DFT results

When CaBi2Se4 in R-3m is calculated with r²SCAN+rVV10 shifted to the HSE06 gap, the static refractive index n(0) is 3.30, the high-frequency relative permittivity is 10.9, the index of refraction n for 589 nm light is 4.06, the birefringence Δn at long wavelengths is 0.178, the birefringence at 589 nm is 0.479 and the threshold energy for direct absorption of 1 per micrometer is 1.79 eV.
When BaBi2OSc2 in P4/mmm is calculated with r²SCAN+rVV10, the real part of the relative permittivity at 633 nm is 11 and the ε″(633 nm) is 8.6.
We ran r2SCAN on Hf3PdPt2In2Al in Amm2 and found that its average Hf Bader charge is 1.74 e, its average Pd Bader charge is -1.99 e, its average Pt Bader charge is -2.44 e, its average In Bader charge is -0.01 e and its average Al Bader charge is 1.65 e.
When AgAu4BaIn2 in R-3m is calculated with r2SCAN, the real part of the relative permittivity at 633 nm is -9.7 and the ε″(633 nm) is 25.